rhombohedral PtAuBi₂(112̄0) [#166] (4.0 Å film) was studied in r²SCAN, where its computed band-gap energy equals 0.00 eV.
orthorhombic Ca₂ScO₃(0 0 1) [#71] (4.9 Å film) was studied in HSE06, where its computed band-gap energy equals 0.00 eV.
Within PBEsol, the (100) surface of SrNiGeN [P4/nmm] (7.5 Å film) is found to have a computed band-gap energy of 0.00 eV.
tetragonal Rh₈Pt(1 1 0) [#139] (11.4 Å film) was studied in LDA, where its computed band-gap energy equals 0.00 eV.
Within HSE06, the (110) surface of ZrCoNiSn [F-43m] (8.8 Å film) is found to have a computed band-gap energy of 0.00 eV.
Within r²SCAN+D4, tetragonal ordered MgSe₀.₅Te₀.₅(1 1 0) [#122] (13.1 Å film) is found to have a computed band-gap energy of 3.16 eV.
Within PBEsol, the (100) surface of ZrNbN [P4/nmm] (9.9 Å film) is found to have a computed band-gap energy of 0.00 eV.
A film, in (112̄0) orientation, of Y₂CuAs₂ (about 8 Å thick (on the ordered crystal's own axes), with Li for the outermost Cu) was studied in N12, where its computed band-gap energy equals 0.00 eV.
The (001) surface of CaIn3Bi2 [C2/c] (8.9 Å film) was studied in HSE06, where its computed band-gap energy equals 0.00 eV.
The (100) surface of ZrNiSi2 [Cmcm] (9.2 Å film) was studied in HSE06, where its computed band-gap energy equals 0.00 eV.
tetragonal Ir₅Rh₄(1 0 0) [#139] (4.0 Å film) was studied in HSE06, where its computed band-gap energy equals 0.00 eV.
monoclinic Sc₂V₃O₈(1 0 0) [#12] (5.0 Å film) was studied in r²SCAN (remark: doubtful: the gap is so narrow that the bands may be crossed or inverted), where its computed band-gap energy equals 0.13 eV.
orthorhombic RbNa₂H₃(0 1 0) [#71] (9.5 Å film) was studied in PBEsol, where its computed band-gap energy equals 3.14 eV.
Within HSE06, orthorhombic Zr₂InN(0 0 1) [#63] (6.9 Å film) is found to have a computed band-gap energy of 0.00 eV.
Within r²SCAN, hexagonal Co₂AgAl [#187] is found to have a computed band-gap energy of 0.00 eV.
monoclinic Sr₃Mg₂Al₄(0 1 0) [#12] (9.6 Å film) was studied in optB88-vdW, where its computed band-gap energy equals 0.00 eV.